## Ba2Pt3PdGe4 (space group P-4m2), neutral Pt vacancy (4-fold site), 30-atom cell
HSE06 results
density of electronic states g(E) within roughly 0.4 eV on either side of the Fermi level: 0.443 states/eV per atom

## Ti$_{2}$PtNiGe$_{2}$ (titanium platinum nickel germanide) (space group Pm, no. 6), neutral vacant platinum site (site 2 of 4), 48 atoms per supercell, pure elements as reference
LDA results
remark: doubtful: it includes the strain energy of another functional's geometry
formation enthalpy: 3.26 eV

## Na2CrF4 (space group P21/c), (010) surface, 9.4 Å film
PBEsol results
surface energy γ: 0.38 J/m2

## Cs$_{2}$MnF$_{2}$Cl$_{4}$ (space group I4/mmm, no. 139), neutral vacant fluorine site, 36-atom supercell
r²SCAN+rVV10 results
net spin magnetic moment per cell: 13 μ_B
max. atomic spin moment m$_{s}$: 3.468 μ_B